First-principles data

- diamond-cubic Ge, Sr_{Ge} center, charge -2, Sr relaxed off the site, like an interstitial beside a vacancy: hybrid DFT (HSE06) (remark: its small supercell probably lowers the symmetry; from a small supercell, whose images affect the defect strongly; rough, as an atom is too loosely held to be harmonic) on-site force constant of Sr along the softest direction 3.1 eV/Å², on-site force constant of Sr along the intermediate principal axis 3.7 eV/Å², on-site spring constant k_max of strontium in the direction of greatest stiffness 11.1 eV/Å²